Mo vacancy on Al/Mo-terminated A15 Mo3Al(100), bulk-terminated, minimum-surface-energy termination; RPBE (remark: the same calculation in r2SCAN missed its lab check on pure metals' adatoms; a lower path may exist; this ideal face wouldn't be stable in equilibrium); migration energy along the faster of two perpendicular surface directions: 1.41 eV; activation energy of diffusion, formation plus migration (along the faster of two perpendicular surface axes, stoichiometric crystal at 300 °C): 2.36 eV; hopping barrier in the slower of two perpendicular in-plane directions: 2.71 eV; activation energy of diffusion, formation plus migration (along the slower of two perpendicular surface axes, stoichiometric crystal at 300 °C): 3.66 eV
amorphous Al2O3 surface with an OH density of 7.2 nm⁻², reaction O-H* + Mo(NtBu)2(NMe2)2 → O-Mo(NtBu)2(NMe2)* + HNMe2 (Mo(NtBu)2(NMe2)2 = bis(tert-butylimido)bis(dimethylamido)molybdenum) at a full inhibitor layer of butylphosphonic acid (bound by BuPO3H2 + OH* → PC4H10O3* + H2O; 5.4 per nm²), less one molecule per cell,, 1.11 nm² supercell, gas pressure 10 Pa; transition-state theory on rev-vdW-DF2//r2SCAN+rVV10 (remark: not checked against measurements; crowded by its periodic images; from a constrained structure, not a true saddle; one patch of a glass that a learned potential made; the final products' energy is unknown; the reference layer relaxed to a lower form; the slab has a lower form; with estimated vibrations); log10(r_net / s⁻¹) per site at 150 °C, competing reactions neglected: -104.4; log10(r_net / s⁻¹) per site at 250 °C, competing reactions neglected: -85.6; log10(r_net / s⁻¹) per site at 350 °C, competing reactions neglected: -72.7
InGaZnO4 (amorphous, quench rate = 3 K/ps), O atom (of a hydroxyl; neighbours Ga at 1.88 Å (which has 4 O), In at 2.18 Å (6 O); H at 0.997 Å; 1.0 Å from the defect) at interstitial H (charge +1; as a hydroxyl; nearest metals Ga at 2.3 Å, In at 2.5 Å, In at 2.8 Å, In at 3.1 Å and Zn at 3.2 Å); LAK ΔSCF on r2SCAN geometries (remark: a learned potential made the glass; without the cell's charged background, about 0.2 eV higher per unit of positive charge); O 1s BE shift vs. mean O BE of the defect-free film: 1.39 eV
diffusion of Si toward the bulk at the Al-terminated θ-CuAl2(001) surface, 1.4 Si atoms/nm², from its most stable site on the surface to that 2.15 to 4.3 Å deep; rev-vdW-DF2 (remark: not checked against measurements; a whole plane shifted sideways, so it may depend on the slab's size; a lower route may have been missed; rough, as the saddle is mainly a motion of other atoms; the saddle leads to a state with a displaced host atom); attempt frequency ν_0 (T = 300 °C): 4.2e+12 s⁻¹